compound  space group  system  method  remark  result
Sc4GeN3  P63/mmc  -  DFT-PBEsol  -  N(E) within ~0.4 eV of EF 0.177 states/eV per atom; G_VRH 118.0 GPa; VRH Young's modulus 284.2 GPa; C11 324.3 GPa; C12 85.32 GPa; C13 78.13 GPa
orthorhombic ordered Ge0.4Si0.6C  Imm2, orthorhombic  -  r²SCAN+SOC  -  N(E) within ~0.4 eV of EF 0.116 states/eV per atom
rhombohedral Na2LaO6I  R-3, rhombohedral  substitutional F impurity at the O site (F_O), 1 in 18  DSH  -  computed largest energy gap near the Fermi level 3.537 eV; computed highest occupied to lowest unoccupied eigenvalue gap 3.537 eV; net magnetic moment of the simulation cell (spin only) 1 Bohr magnetons; largest on-site spin moment 0.206 Bohr magnetons
tetragonal Y3Ni2Zn  P4/mmm, tetragonal  (101) face, 9.7 Å film  HISS  -  E_vac − EF 3.44 eV
tetragonal ordered GaP0.2Sb0.8  I-4, tetragonal  substitutional Sn impurity at the Ga site (Sn_Ga) (next to 4 Sb), 1 in 20  hybrid DFT (HSE06)  doubtful: it includes the strain energy of another functional's geometry  substitution energy E_sub 1.22 eV
YScN2  I41/amd  (110) surface, 16.6 Å film  DFT (r2SCAN)  -  conduction band minimum below the vacuum level 2.37 eV
tetragonal Co2PtNi  P4/mmm, tetragonal  neutral Co-on-Ni antisite (Co_Ni), 32-atom cell  DFT (r2SCAN)  -  average nearest-neighbor outward relaxation at the defect site -0.004 Å; largest host-atom relaxation distance 0.020 Å
hexagonal TiWMo2Co12  P-6m2, hexagonal  substitutional vanadium impurity at the Mo site, 1 in 6  DFT-PBEsol  -  N(E) within ~0.4 eV of EF 0.953 states/eV per atom
hexagonal CmCl3  P63/m, hexagonal  -  MS0  -  E_form -2.29 eV per atom
hexagonal NpIrSn  P-62m, hexagonal  (10-10) face, 19.0 Å film  DFT (LDA)  doubtful: it includes the strain energy of another functional's geometry  surface energy per unit area 1.64 J m-2
La4Rh3  I-43d  neutral La interstitial, 28-atom cell, Rh-rich  DFT (r2SCAN)  -  ΔEf 3.41 eV
orthorhombic Y6Ni6AlGa2  Immm, orthorhombic  -  DFT (r2SCAN)  -  Al–neighbour distance averaged over the 4 closest atoms 2.511 Å